Computed values

At the PBEsol on HSE06 geometries level, Ca_Y-Ge_Y in cubic yttrium oxide (charge +2, spin 1, on the Y site with 6 O at a mean 2.28 Å and the Y site with 6 O at a mean 2.28 Å, about C1 symmetry, nucleus: Ca with 6 O at 2.30 to 2.68 Å, part of the defect, 2.38 Å from the atom with the most spin) (remark: the isotropic part lacks core polarization) shows an isotropic ⁴³Ca hyperfine coupling a of 1.18 MHz and an anisotropic ⁴³Ca hyperfine constant b (A∥ = a + 2b) of -0.03 MHz. According to PBEsol ΔSCF on r2SCAN+rVV10 geometries, a Cl atom (in C2H5Cl3W; bonded to W; accepting an H bond from O; one of 3 alike) of the adsorbed product of the step O-WCl4* + BEt3 → O-WEtCl3* + BEt2Cl (earlier: WCl5 binds at O-H and loses Cl as HCl) on (101) surface of α-cristobalite SiO2 with a single-silanol density of 4.9 nm⁻² (adsorbate coverage of 0.61 per nm²) (remark: its lab check passed, but had no case like this; the product may have lower forms) has a Cl 2p3/2 BE (vs. E_vac of the adsorbate-free surface, one-point calibration to experiment) of 204.79 eV. According to rev-vdW-DF2, a WSe2 monolayer on a polar CuBiP2Se6 monolayer (WSe2 (2×2) on the copper side of the polar monolayer (1×1), the latter strained to match and polarized toward the interface) (remark: not checked against measurements) has a vacuum-to-vacuum electrostatic potential step (top minus bottom) of 0.338 V. At the HSE06 level, an Al vacancy near the heterointerface of Al0.5Ga0.5N grown pseudomorphically on GaN(0001) (interface 2: N-polar GaN(000-1) in contact with Al0.5Ga0.5N, site 1.0 Å into Al0.5Ga0.5N with 4 N neighbours) (remark: one site in one model; the defect moves or rebonds away from this site; not converged with the cell's size; this method missed its lab check) shows an effective correlation energy U (negative for negative-U behavior), charge state +3 of 1.01 eV. According to HSE06-D3(BJ)//r2SCAN+rVV10, the etch step (*Si)GeBr3 + Br(g) → *Si• + GeBr4(g) (Br• breaking the last Ge-Si back bond, from the Ge side) on Si(111):H with one H per top Si (1.15 nm² surface cell) (remark: this method missed its lab check on barriers; a barrierless path may exist; its electronic state is in doubt; semilocal DFT tends to lower or remove radicals' barriers; without the halogen atom's spin-orbit coupling) has a transition-state energy relative to the separated reactants of 0.37 eV. At the optB86b-vdW on r2SCAN geometries level, Sn diffusion by exchange with a vacancy in zirconium carbide (ZrC) in Fm-3m, no. 225 (replacing carbon, with a carbon-site vacancy as its partner) (remark: not checked against measurements) shows an Eb(solute–vacancy), with Eb > 0 for attraction of 0.18 eV. According to rev-vdW-DF2//r2SCAN+rVV10, the ligand transfer F* + AlCl(CH3)2 → Cl* + AlF(CH3)2, which hands Cl to the added Zr atom (originally bonded to 6 F) on β-ZrF4(100) with one added ZrF4 unit (1.54 nm² cell) (remark: r2SCAN+rVV10 missed its lab check on barriers; a higher saddle may lie on the way; a lower path may exist; the saddle may be that of another motion) has an Ea from the adsorbed state of 0.36 eV, a transition-state energy relative to the separated reactants of -1.00 eV, an ETS − E_products(ads) of 0.46 eV and a maximum energy climb along the path through desorption, from any state to a later one of 1.59 eV. At the HSE06 level, C_O + H near the interface of amorphous HfO2 on amorphous In3GaZn2O8 (in the amorphous In3GaZn2O8, 6.4 Å away from interface 2) (remark: one site in one model; includes a wider rearrangement of the stack; the passivant doesn't stay bonded at the defect; not checked against measurements) shows a binding energy Eb referenced to an isolated H atom, positive for a bound state, with the defect charge unchanged at +6 of 1.66 eV, a binding energy Eb referenced to an isolated H atom, positive for a bound state, with the defect charge unchanged at +5 of 4.73 eV, an E_bind of H (isolated-atom reference, positive = stable against loss of the atom), EF at the amorphous In3GaZn2O8 VBM of 5.58 eV, an E_bind of H (isolated-atom reference, positive = stable against loss of the atom), EF at mid-gap of amorphous In3GaZn2O8 of 4.45 eV and an E_bind of H (isolated-atom reference, positive = stable against loss of the atom), EF at the amorphous In3GaZn2O8 CBM of 3.27 eV.